## In3Ga2AsSb4 [Cm]
GGA-PBE results
mass per unit volume: 5.360 g/cm³
nearest-neighbor distance averaged over all atoms: 2.690 Å
a-axis lattice constant: 14.97 Å
lattice parameter b: 4.520 Å
unit-cell parameter c: 11.04 Å
interaxial angle β in the conventional cell: 119.9 °

## Ni5Pd3Si2Ge6 [Pm]
GGA-PBEsol results
mass per unit volume: 8.271 g/cm³
nearest-neighbor distance averaged over all atoms: 2.367 Å
unit-cell parameter c: 11.83 Å
interaxial angle β in the conventional cell: 90.11 °
mean Pd–neighbor distance (10 nearest neighbors): 2.622 Å
mean Ni–neighbor distance (10 nearest neighbors): 2.587 Å

## InAlAsP [Cm]
r²SCAN results
mass per unit volume: 4.253 g/cm³
nearest-neighbor distance averaged over all atoms: 2.437 Å
a-axis lattice constant: 21.25 Å
lattice parameter b: 4.078 Å
unit-cell parameter c: 6.697 Å
interaxial angle β in the conventional cell: 90.20 °

## Mg2CdO3 [P21/m]
GGA-PBEsol results
mass per unit volume: 5.456 g/cm³
nearest-neighbor distance averaged over all atoms: 2.132 Å
a-axis lattice constant: 5.411 Å
lattice parameter b: 3.087 Å
unit-cell parameter c: 7.616 Å
interaxial angle β in the conventional cell: 90.39 °